Calculated properties

[HSE06 ΔSCF on r2SCAN+rVV10 geometries] (101) surface of α-cristobalite SiO2 with a single-silanol density of 4.9 nm⁻², O atom (in C3NiO3; bonded to C; one of 3 alike) of the adsorbed product of the step Ni(CO)4 → Ni(CO)3* + CO, areal coverage of 0.61 per square nanometer (remark: its lab check passed, but had no case like this; the product may have lower forms): O 1s binding energy (referenced to the vacuum level of the adsorbate-free surface, calibrated to one measured line) = 539.24 eV, O 1s binding energy shift relative to the substrate peak = 1.29 eV
[PBEsol ΔSCF on r2SCAN+rVV10 geometries] clean m-HfO2(001), surface O atom (bonded to 2 Hf, and to Ta of the adsorbate; 0.3 Å below the adsorbate-free surface's top heavy atom) beside intact adsorbed TaCl5, areal coverage of 0.95 per square nanometer (remark: its lab check passed, but had no case like this; the surface is metastable, as it has a lower form; at best metastable, as a reacted form is lower): O 1s binding energy (referenced to the vacuum level of the adsorbate-free surface, calibrated to one measured line) = 536.59 eV, O 1s binding energy shift relative to the substrate peak = 0.41 eV